Computed values

* Pt₃PdY₄ (Pm, No. 6): r2SCAN (remark: metallic, and in good metals electrons carry most of the heat) bulk over shear modulus 3.13, longitudinal sound speed 3.91 km/s, transverse sound speed 1.85 km/s, mean sound speed 2.08 km/s, Debye temperature 221 K, minimum lattice thermal conductivity 0.54 W/(m K)
* RuFeLi₄O₆ (C2, No. 5): r2SCAN+U distance to the next valence band of its spin 0.00 eV
* IrBaNa (R3̄m, No. 166): r2SCAN field gradient Vzz (Na) 0.23 ×10²¹ V/m², field gradient's asymmetry (Na) 0.00, quadrupole coupling size (Na) 0.578 MHz, highest NQR line (Na) 0.289 MHz, field gradient Vzz (Ba) -7.00 ×10²¹ V/m², field gradient's asymmetry (Ba) 0.00
* Pb₂SeO₄F₂ (C2/c, No. 15): r2SCAN electron mass (normal to the bc plane) 0.77 m_e, electron mass (along c) 0.88 m_e, electron mass (along b) 5.3 m_e
* C₅H₆AgN₃O₃ (P1, No. 1): r2SCAN+rVV10 electron mass (at 17° from [01−1]) 2.2 m_e, electron mass (at 3° from a) 2.4 m_e, electron mass (at 14° from [1−1−1]) 11 m_e
* La2Ni4AlP3 (P-4m2): r2SCAN wavelength (dip in reflectance) 650 nm, reflectance (dip in reflectance) 41 %
* InTi3S6 (R-3): r2SCAN mean Bader basin volume (In) 31.4 Å³, mean Bader basin volume (Ti) 8.9 Å³, mean Bader basin volume (S) 27.0 Å³
* Sc₄GeSeS₂ (P2/m, No. 10): r2SCAN mean Bader charge (Sc) 1.63 e, mean Bader charge (Ge) -1.90 e, mean Bader charge (Se) -1.45 e, mean Bader charge (S) -1.58 e
* ZnCuPdMg₃Y₃ (P6̄, No. 174): r2SCAN elastic constant (C11) 90.9 GPa, elastic constant (C12) 42.8 GPa, elastic constant (C13) 57.3 GPa, elastic constant (C33) 84.9 GPa, elastic constant (C44) 39.8 GPa
* ZnCu₃Ca₄ (Pmm2, No. 25): r2SCAN energy of formation -0.14 eV per atom
* Al₃La₂Si₂ (C2/m, No. 12): r2SCAN mean Bader charge (La) 1.22 e, mean Bader charge (Al) 0.20 e, mean Bader charge (Si) -1.52 e
* CdCuNaF₆ (P3̄1c, No. 163): HSE06 calculated least direct gap 4.09 eV
* ZnAgBa₂ (R3m, No. 160): r2SCAN+rVV10 mean Bader basin volume (Ba) 48.6 Å³, mean Bader basin volume (Ag) 32.7 Å³, mean Bader basin volume (Zn) 28.8 Å³
* VMnB2 (Amm2): r2SCAN energy of formation -0.64 eV per atom
* MgCa₂Sb₂ (Cmc2₁, No. 36): r2SCAN+rVV10 elastic constant (C11) 96.1 GPa, elastic constant (C12) 32.2 GPa, elastic constant (C13) 27.2 GPa, elastic constant (C22) 71.5 GPa, elastic constant (C23) 23.2 GPa, elastic constant (C33) 32.3 GPa
* Ba2BiCu2S5 (C2/m): r2SCAN interband ε2 (0.5 eV) 5.4, interband ε2 (0.75 eV) 2.8, interband ε2 (1 eV) 1.9, interband ε2 (1.25 eV) 3.8, interband ε2 (1.5 eV) 5.3, interband ε2 (2 eV) 0.56